First-principles data

HISS predicts that the point defect Ru(Hf) in monoclinic hafnium(IV) oxide (P21/c) (total spin moment of 0 μB in the -2 charge state and 1 μB in the -3 charge state) (remark: one charge is never the lowest (negative U)) has a mass-weighted displacement ΔQ between charge states -2 and -3 of 12.66 amu^½ Å and a ΔR_max between charge states -2 and -3 of 1.17 Å.